Crystal & Case & Functional & Remark & Result \\
\hline
clean TiN(100) surface & RuO4 adsorbed on a full inhibitor layer of 2,2,6,6-tetramethyl-3,5-heptanedione (enol) (bound by Hthd → C11H19O2* + ½ H2; 1.7 per nm²), 1.78 nm² cell & transition-state theory on rev-vdW-DF2//r2SCAN+rVV10 & not checked against measurements; its electronic state is in doubt; with estimated vibrations & Arrhenius parameter E$_a$ of molecular desorption at 250 °C 5.58 eV; log10[k$_{des}$,mol (s⁻¹)] at 150 °C -48.6; log10[k$_{des}$,mol (s⁻¹)] at 250 °C -35.9; log10[k$_{des}$,mol (s⁻¹)] at 350 °C -27.3 \\
amorphous HfO$_2$ with 6.7 OH/nm² & MoCl5 adsorbed on a full inhibitor layer of bis(dimethylamino)dimethylsilane (bound by SiMe2(NMe2)2 + H* → SiC4H12N* + C2H7N; 1.7 per nm²), less one molecule per cell,, 1.19 nm² cell & transition-state theory on HSE06-D3(BJ)//r2SCAN+rVV10 & not checked against measurements; its electronic state is in doubt; one patch of a glass that a learned potential made; with estimated vibrations & Arrhenius parameter E$_a$ of molecular desorption at 400 °C 1.05 eV; log10[k$_{des}$,mol (s⁻¹)] at 250 °C 8.9; log10[k$_{des}$,mol (s⁻¹)] at 400 °C 11.2; log10[k$_{des}$,mol (s⁻¹)] at 550 °C 12.6 \\
amorphous SiO$_2$ with 4.1 OH/nm² & HfCl4 adsorbed on a full inhibitor layer of (tert-butyl)(dimethylamino)dimethylsilane (bound by SiMe2(tBu)(NMe2) + H* → SiC6H15* + C2H7N; 2.1 per nm²), less one molecule per cell,, 1.45 nm² cell & transition-state theory on ωB97M-V//r2SCAN+rVV10 & not checked against measurements; one patch of a glass that a learned potential made; the slab has a lower form; with estimated vibrations & Arrhenius parameter E$_a$ of molecular desorption at 250 °C 1.31 eV; log10[k$_{des}$,mol (s⁻¹)] at 150 °C 2.4; log10[k$_{des}$,mol (s⁻¹)] at 250 °C 5.4; log10[k$_{des}$,mol (s⁻¹)] at 350 °C 7.5 \\
Ru (0001), bare & bis(ethylcyclopentadienyl)ruthenium adsorbed on a full inhibitor layer of benzenethiol (bound by PhSH → C6H5S* + ½ H2; 1.9 per nm²), less one molecule per cell,, 1.57 nm² cell & transition-state theory on optB88-vdW//r2SCAN+rVV10 & not checked against measurements; the inhibitors move aside, over an unknown barrier; with estimated vibrations & Arrhenius parameter E$_a$ of molecular desorption at 250 °C 2.10 eV; log10[k$_{des}$,mol (s⁻¹)] at 150 °C -6.5; log10[k$_{des}$,mol (s⁻¹)] at 250 °C -1.7; log10[k$_{des}$,mol (s⁻¹)] at 350 °C 1.5 \\
bare W(110) & tris(methylcyclopentadienyl)yttrium adsorbed on a full inhibitor layer of aniline (bound by aniline → C6H6N* + ½ H2; 2.7 per nm²), 1.48 nm² cell & transition-state theory on r2SCAN+rVV10 & not checked against measurements; with estimated vibrations & Arrhenius parameter E$_a$ of molecular desorption at 250 °C 0.98 eV; log10 of the attempt frequency for molecular desorption in s⁻¹ at 250 °C 18.2; log10[k$_{des}$,mol (s⁻¹)] at 150 °C 6.5; log10[k$_{des}$,mol (s⁻¹)] at 250 °C 8.8; log10[k$_{des}$,mol (s⁻¹)] at 350 °C 10.3 \\